According to PET-MAD-S 1.6 (machine-learned potential), ordered K3AuSi2.5Ge1.5 (space group No. 6) has a bulk elastic modulus of 23 GPa.